Compound  Case  Theory  Remark  Shift of the vacuum level by the adsorbate (relative to the adsorbate-free surface) [eV]
a-SiO<sub>2</sub> (4.1 Si-CH<sub>3</sub>/nm²)  intact adsorbed OH, areal coverage of 0.69 per square nanometer  r²SCAN on r²SCAN+rVV10 geometries  one small patch, and a learned potential made the glass; at best metastable, as a reacted form is lower; a bond of the surface opens  0.17
clean m-HfO<sub>2</sub>(001)  intact adsorbed NH3, areal coverage of 0.95 per square nanometer  r²SCAN on r²SCAN+rVV10 geometries  the surface is metastable, as it has a lower form  -0.76
β-Si<sub>3</sub>N<sub>4</sub>(0001) surface with 6.0 OH and 6.0 NH groups per nm²  intact adsorbed GaMe3, areal coverage of 0.67 per square nanometer  r²SCAN on r²SCAN+rVV10 geometries  the surface is metastable, as it has a lower form  -0.11